{"compound": "Sr2Ca(PO4)2", "space_group": "R-3m, no. 166", "system": "(01-15) face, O-terminated, with 2 O beneath, from the bulk band edges", "method": "HSE", "ionization potential [eV]": 7.71}
{"compound": "MgFeSi2O6", "space_group": "C2/c, no. 15", "system": "(001) face, O-terminated, with O, O and Si beneath", "method": "r2SCAN+U", "surface energy [J/m2]": 1.43}
{"compound": "rock salt MgSe", "system": "Cu-on-Mg substitution, optimal growth conditions for forming the defect", "method": "r2SCAN with HSE06 band edges", "remark": "further charges may be stable", "formation energy with Fermi level in mid gap [eV]": 0.52}
{"compound": "Bi2Ti2O7", "space_group": "C2/m, no. 12", "system": "Cl-on-O substitution, Wyckoff position 8j (0.23, 0.33, 0.74), chemical potential limit giving the lowest defect formation energy", "method": "r2SCAN with HSE06 band edges", "remark": "further charges may be stable", "formation energy with Fermi level in mid gap [eV]": 0.99}